Computed values

clean (110) surface of tungsten, isopropoxodimethylaluminium adsorbed on a full inhibitor layer of bis(dimethylamino)dimethylsilane (bound by SiMe2(NMe2)2 → SiC4H12N* + C2H6N*; 1.3 per nm²), 1.48 nm² periodic slab model by transition-state theory on rev-vdW-DF2//r2SCAN+rVV10 (remark: not checked against measurements; with estimated vibrations) => lg(k_des/s⁻¹), molecular desorption, T = 150 °C 12.9